First-principles data

optB88-vdW//rev-vdW-DF2 run on N2H4 adsorbed on the (111) face of iridium with an existing adlayer of 1.2 EtCp/nm², 1.61 nm² cell (remark: the same calculation in rev-vdW-DF2 missed its lab check on clean surfaces) finished: adsorption energy (negative values indicate binding) = -1.39 eV
rev-vdW-DF2 run on ZrCl4 on clean Ru(10-10), coverage 1.09 per nm², intact (remark: the same calculation in r2SCAN+rVV10 missed its lab check) finished: E_ads (negative for stable adsorption) = -4.19 eV
optB88-vdW//rev-vdW-DF2 run on O3 adsorbed on Rh(111) precovered with 2.5 Me-amd per nm², 1.57 nm² cell, Me-amd: N,N'-dimethylacetamidinate (remark: the same calculation in rev-vdW-DF2 missed its lab check on clean surfaces; includes a transfer of charge that depends on the cell, and is probably overstated; an adsorbed state may be short-lived; only a state on top of the layer, and a chemisorbed one may have been missed; it may split as it lands) finished: adsorption energy (negative values indicate binding) = -1.39 eV
optB88-vdW//rev-vdW-DF2 run on (CH3)2NNH2 on Br-precovered Mo(110) (5.3 Br/nm²), 1.12 nm² cell (remark: the same calculation in rev-vdW-DF2 missed its lab check on clean surfaces) finished: adsorption energy (negative values indicate binding) = -1.20 eV, coverage-induced change in adsorption energy from the clean surface (positive if weaker) = 0.60 eV
r2SCAN+rVV10//rev-vdW-DF2 run on Ni(EtCp)2 adsorbed on Al/Ni-terminated NiAl(110) precovered with 1.8 CH3CH(CH2)CH3 per nm², 1.64 nm² cell (remark: the same calculation in rev-vdW-DF2 missed its lab check on clean surfaces) finished: adsorption energy (negative values indicate binding) = -0.72 eV
optB88-vdW//rev-vdW-DF2 run on MoO2Br2 adsorbed on the silicon-terminated (112) face of tetragonal MoSi2 already covered with 5.6 iodine atoms per square nanometer, 1.24 nm² cell (remark: the same calculation in rev-vdW-DF2 missed its lab check on clean surfaces; the surface itself rearranges; the layer rearranges into a higher form than its reference, and a lower one may exist; the search may have missed a lower arrangement of the layer) finished: adsorption energy (negative values indicate binding) = -2.48 eV